DFT results

* Sr2RuGa [R3m]: r2SCAN phonon-limited basal-plane resistivity at 300 K 20.43 uOhm cm, phonon resistivity ρ$_{ph}$ parallel to c at T = 300 K 38.50 uOhm cm, EPC constant λ 0.338, 300 K electron mean free path 8.604 nm
* zirconium vanadium niobium nitride (ZrVNb$_{2}$N$_{4}$) [P3m1, #156]: r2SCAN phonon-limited basal-plane resistivity at 300 K 28.89 uOhm cm, phonon resistivity ρ$_{ph}$ parallel to c at T = 300 K 225.8 uOhm cm, EPC constant λ 0.263, 300 K electron mean free path 7.838 nm
* cobalt platinum silicide (CoPtSi$_{4}$) [P4/mmm, #123], at 6 GPa: PBEsol phonon-limited basal-plane resistivity at 300 K 12.07 uOhm cm, phonon resistivity ρ$_{ph}$ parallel to c at T = 300 K 16.69 uOhm cm, EPC constant λ 0.329, 300 K electron mean free path 13.14 nm
* nickel zinc silicide (Ni$_{3}$ZnSi$_{2}$) [P6/mmm, #191]: r2SCAN phonon-limited basal-plane resistivity at 300 K 40.11 uOhm cm, phonon resistivity ρ$_{ph}$ parallel to c at T = 300 K 6.888 uOhm cm, EPC constant λ 0.314, 300 K electron mean free path 7.348 nm
* intermetallic Mo$_{2}$RuAl [P4mm, #99], same cell size and shape as Mo$_{2}$RuCu: PBEsol phonon-limited basal-plane resistivity at 300 K 37.66 uOhm cm, phonon resistivity ρ$_{ph}$ parallel to c at T = 300 K 40.45 uOhm cm, EPC constant λ 0.705, 300 K electron mean free path 3.166 nm
* zirconium tungsten carbide (Zr$_{2}$W$_{2}$C$_{3}$) [R$\bar{3}$m, #166]: r2SCAN phonon-limited basal-plane resistivity at 300 K 56.78 uOhm cm, phonon resistivity ρ$_{ph}$ parallel to c at T = 300 K 68.12 uOhm cm, EPC constant λ 0.665, 300 K electron mean free path 3.970 nm
* TiCu3 [P63/mmc], on the lattice of TiRh3: PBEsol phonon-limited basal-plane resistivity at 300 K 49.47 uOhm cm, phonon resistivity ρ$_{ph}$ parallel to c at T = 300 K 78.47 uOhm cm, EPC constant λ 0.686, 300 K electron mean free path 2.037 nm
* intermetallic NbRuCu$_{2}$ [P4/mmm, #123]: r2SCAN (remark: doubtful) phonon-limited basal-plane resistivity at 300 K 20.65 uOhm cm, phonon resistivity ρ$_{ph}$ parallel to c at T = 300 K 43.76 uOhm cm, EPC constant λ 0.537, 300 K electron mean free path 4.087 nm
* face-centered cubic Pd, under uniaxial strain of +1.6% in the [111] direction, other dimensions fixed: r2SCAN phonon-limited basal-plane resistivity at 300 K 9.941 uOhm cm, phonon resistivity ρ$_{ph}$ parallel to c at T = 300 K 10.43 uOhm cm, EPC constant λ 0.400, 300 K electron mean free path 7.430 nm [experimental value: unstrained Pd (Fm-3m): resistivity = 10.7 μΩ cm (293 K); unstrained Pd (fcc, Fm-3m): resistivity = 10.8 μΩ cm (273 K)]
* intermetallic MoCuAl$_{4}$ [I4/mmm, #139]: r2SCAN phonon-limited basal-plane resistivity at 300 K 10.99 uOhm cm, phonon resistivity ρ$_{ph}$ parallel to c at T = 300 K 10.24 uOhm cm, EPC constant λ 0.174, 300 K electron mean free path 24.19 nm
* BaCaAu2 [P4/mmm]: r2SCAN phonon-limited basal-plane resistivity at 300 K 22.68 uOhm cm, phonon resistivity ρ$_{ph}$ parallel to c at T = 300 K 23.96 uOhm cm, EPC constant λ 0.449, 300 K electron mean free path 6.601 nm
* La2PtRhP2 [P-6m2]: r2SCAN phonon-limited basal-plane resistivity at 300 K 23.27 uOhm cm, phonon resistivity ρ$_{ph}$ parallel to c at T = 300 K 691.3 uOhm cm, EPC constant λ 0.365, 300 K electron mean free path 7.826 nm